Calculated properties

Crystal  Symmetry  Case  Theory  Remark  Result  lab value
NaBa3TaS6  R-3c  evaluated at temperature T = 600 K  r²SCAN+rVV10  -  lattice contribution to the thermal conductivity 0.95 W/(m K); lattice thermal conductivity without isotope scattering 0.95 W/(m K); κ_L at 100 nm grain size 0.80 W/(m K); lattice thermal diffusivity 0.61 mm²/s; isochoric heat capacity Cv 1.56 MJ/(m³ K); C_v-weighted anharmonic phonon linewidth as % of frequency 6.9  -
Cd4BeTe5  I-4  at 300 K  r²SCAN+rVV10  -  a-axis lattice thermal conductivity 3.8 W/(m K); b-direction phonon thermal conductivity k_ph 3.8 W/(m K); κ_L,c 3.2 W/(m K)  -
Rh2Al9  P2_1/c  evaluated at temperature T = 600 K  r2SCAN  metallic, and in good metals electrons carry most of the heat; the lattice part leaves out scattering by electrons, so may be too high  lattice contribution to the thermal conductivity 1.4 W/(m K); lattice thermal conductivity without isotope scattering 1.4 W/(m K); κ_L at 100 nm grain size 1.2 W/(m K); lattice thermal diffusivity 0.54 mm²/s; isochoric heat capacity Cv 2.52 MJ/(m³ K); C_v-weighted anharmonic phonon linewidth as % of frequency 7.5  -
K4PbO4  P-1  evaluated at temperature T = 300 K  r2SCAN  -  lattice contribution to the thermal conductivity 1.2 W/(m K); lattice thermal conductivity without isotope scattering 1.2 W/(m K); κ_L at 100 nm grain size 1.0 W/(m K); lattice thermal diffusivity 0.67 mm²/s; isochoric heat capacity Cv 1.78 MJ/(m³ K); C_v-weighted anharmonic phonon linewidth as % of frequency 6.0  -
La2Zr2O7  Fd-3m  at 300 K  r2SCAN  -  lattice contribution to the thermal conductivity 2.3 W/(m K); lattice thermal conductivity without isotope scattering 2.3 W/(m K); κ_L at 100 nm grain size 1.8 W/(m K); lattice thermal diffusivity 1.0 mm²/s; isochoric heat capacity Cv 2.34 MJ/(m³ K); C_v-weighted anharmonic phonon linewidth as % of frequency 4.6  thermal conductivity = 1.6 W/(m K) (pyrochlore, approximate)
NiAu2GeO4  P2/m  evaluated at temperature T = 300 K  r²SCAN+U  -  a-axis lattice thermal conductivity 15 W/(m K); b-direction phonon thermal conductivity k_ph 19 W/(m K); κ_L,c 24 W/(m K)  -
Zr2Al4C5  R-3m  at 600 K  r2SCAN  metallic, and in good metals electrons carry most of the heat; by r2SCAN, their part is 13 W/(m K) at 300 K; the lattice part leaves out scattering by electrons, so may be too high  lattice contribution to the thermal conductivity 10 W/(m K); lattice thermal conductivity without isotope scattering 10 W/(m K); κ_L at 100 nm grain size 8.0 W/(m K); lattice thermal diffusivity 3.3 mm²/s; isochoric heat capacity Cv 3.10 MJ/(m³ K); C_v-weighted anharmonic phonon linewidth as % of frequency 1.8  -
Si2BP  I-42d  evaluated at temperature T = 300 K  r2SCAN  -  lattice contribution to the thermal conductivity 160 W/(m K); lattice thermal conductivity without isotope scattering 170 W/(m K); κ_L at 100 nm grain size 41 W/(m K); lattice thermal diffusivity 85 mm²/s; isochoric heat capacity Cv 1.92 MJ/(m³ K); C_v-weighted anharmonic phonon linewidth as % of frequency 0.19  -
monoclinic TiO  C2/m  at 300 K  r²SCAN+U  -  a-axis lattice thermal conductivity 23 W/(m K); b-direction phonon thermal conductivity k_ph 22 W/(m K); κ_L,c 19 W/(m K)  TiO (cubic NaCl type, Fm-3m): thermal conductivity = 11 W/(m K)
Mg3MoN3  Cmcm  evaluated at temperature T = 300 K  r2SCAN  -  a-axis lattice thermal conductivity 9.5 W/(m K); b-direction phonon thermal conductivity k_ph 8.4 W/(m K); κ_L,c 10 W/(m K)  -
MnRhTiSe4  Cm  at 600 K  r2SCAN  metallic, and in good metals electrons carry most of the heat; the lattice part leaves out scattering by electrons, so may be too high  lattice contribution to the thermal conductivity 0.87 W/(m K); lattice thermal conductivity without isotope scattering 0.87 W/(m K); κ_L at 100 nm grain size 0.79 W/(m K); lattice thermal diffusivity 0.42 mm²/s; isochoric heat capacity Cv 2.06 MJ/(m³ K); C_v-weighted anharmonic phonon linewidth as % of frequency 7.2  -
Ba2GaTaO6  Fm-3m  evaluated at temperature T = 600 K  r2SCAN  -  lattice contribution to the thermal conductivity 4.1 W/(m K); lattice thermal conductivity without isotope scattering 4.1 W/(m K); κ_L at 100 nm grain size 3.4 W/(m K); lattice thermal diffusivity 1.4 mm²/s; isochoric heat capacity Cv 2.98 MJ/(m³ K); C_v-weighted anharmonic phonon linewidth as % of frequency 4.7  -
coesite (SiO2)  C2/c  evaluated at temperature T = 600 K  r2SCAN  -  a-axis lattice thermal conductivity 4.6 W/(m K); b-direction phonon thermal conductivity k_ph 3.6 W/(m K); κ_L,c 4.6 W/(m K)  -
MgHfN2  R-3m  evaluated at temperature T = 300 K  r2SCAN  -  a-axis lattice thermal conductivity 21 W/(m K); b-direction phonon thermal conductivity k_ph 21 W/(m K); κ_L,c 12 W/(m K)  -
Zn2GeAs4  Pnma  evaluated at temperature T = 600 K  r2SCAN  -  a-axis lattice thermal conductivity 2.0 W/(m K); b-direction phonon thermal conductivity k_ph 2.7 W/(m K); κ_L,c 2.4 W/(m K)  -
Al2BiP  I-42d  evaluated at temperature T = 300 K  r²SCAN+rVV10  -  a-axis lattice thermal conductivity 24 W/(m K); b-direction phonon thermal conductivity k_ph 24 W/(m K); κ_L,c 20 W/(m K)  -